First-principles data

crystal  symmetry  case  functional  surface energy [J m⁻²]
HgCdBeS3 (11-20) surface  #156  3.9-Å-thick slab  MACE-MPA-0 (machine-learned potential)  0.10